[DFT-HSE06] cubic TiCu2Ga(110) surface in Fm-3m, no. 225, 8.4 Å slab: computed bandgap energy = 0.00 eV